Computed values

formula  case  method  ¹¹⁵In nuclear quadrupole coupling constant [MHz]  quadrupolar asymmetry parameter η_Q  net spin within the atom's Voronoi cell [electrons]  site-projected net spin of s character (PAW sphere) [electrons]  PAW-sphere p spin population of the atom [electrons]
bixbyite In2O3  Mo-N pair (Mo_In–N_O), charge +1, spin 1/2, on the In site with 6 O at a mean 2.19 Å, about C1 symmetry, nucleus: In with 6 O at 2.12 to 2.27 Å, 3.4 Å from the atom with the most spin  DFT-HSE06  104  0.87  0.009  0.007  0.004